Crystal & Functional & Remark & Thermochemical threshold at 0 K [eV] \\
\hline
RhBr₂⁻ + Cl dissociation channel of electron attachment to an isolated RhClBr₂ molecule & ωB97M-V//ωB97X-D3(BJ) & not checked against measurements; a ground state's spin is unsure & -1.45 \\
electron ionization of gaseous Mo(C₆H₆)(CO) with neutral loss of Mo(C₆H₆) to leave CO⁺ and 2 free electrons & r2SCAN-D4//ωB97X-D3(BJ) & not checked against measurements & 16.26 \\
gas-phase ion-pair formation e⁻ + HfCpCl3 → HfCpCl2⁺ + Cl⁻ + e⁻ & B2GP-PLYP-D3(BJ)//ωB97X-D3(BJ) & not checked against measurements & 8.31 \\
gas-phase dissociative ionization e⁻ + AlPhCl2 → AlCl2 + Ph⁺ + 2 e⁻ & r2SCAN-D4//ωB97X-D3(BJ) & not checked against measurements & 11.96 \\
gas-phase reaction e + TiOBr → TiO + Br⁺ + 2e & CCSD(T)//ωB97X-D3(BJ) & not checked against measurements; some of this molecule's thresholds have a large triples correction & 15.69 \\
the gas-phase dissociative ionization e⁻ + BF(OH2) → BF + H2O⁺ + 2 e⁻ & r2SCAN-D4//ωB97X-D3(BJ) & not checked against measurements; the neutral has a lower form & 12.43 \\
gas-phase dissociative ionization e⁻ + ScCl3(SMe2) → ScCl2(SMe2)⁺ + Cl + 2 e⁻ & r2SCAN-D4//ωB97X-D3(BJ) & not checked against measurements & 11.30 \\
gas-phase negative ion formation via e⁻ + GeBrI₃ → GeI₃ + Br⁻ & ωB97M-V//ωB97X-D3(BJ) & not checked against measurements & -0.38 \\
gas-phase dissociative ionization e⁻ + AlEtCl → AlEt + Cl⁺ + 2 e⁻ & PBE0-D3(BJ)//ωB97X-D3(BJ) & not checked against measurements & 16.76 \\
gas-phase dissociative electron attachment e⁻ + GeMe2I2 → GeMeI2⁻ + CH3 & CCSD(T)//ωB97X-D3(BJ) & not checked against measurements & 0.12 \\
gas-phase dissociative electron attachment e⁻ + SnMe3(OCH2CF3) → SnMe2(OCH2CF3) + CH3⁻ & PBE0-D3(BJ)//ωB97X-D3(BJ) & not checked against measurements & 2.93 \\
gas-phase negative ion formation via e⁻ + TaOBr₂ → TaOBr + Br⁻ & CCSD(T)//ωB97X-D3(BJ) & not checked against measurements; a ground state's spin is unsure & 1.33 \\
the gas-phase dissociative ionization e⁻ + SnF(OH) → SnF + OH⁺ + 2 e⁻ & PBE0-D3(BJ)//ωB97X-D3(BJ) & not checked against measurements & 16.96 \\
gas-phase electron-impact dissociative ionization e + SiH₂I₂ → SiH₂I⁺ + I + 2e & PBE0-D3(BJ)//ωB97X-D3(BJ) & not checked against measurements & 10.78 \\
production of NH₂⁻ plus SiH(NH₂) by dissociative attachment of a free electron to vapor-phase SiH(NH₂)₂ & PBE0-D3(BJ)//ωB97X-D3(BJ) & not checked against measurements & 2.33 \\
gas-phase dissociative ionization e⁻ + SiCl(NMe2)2 → Si(NMe2)2⁺ + Cl + 2 e⁻ & ωB97M-V//ωB97X-D3(BJ) & not checked against measurements & 10.36 \\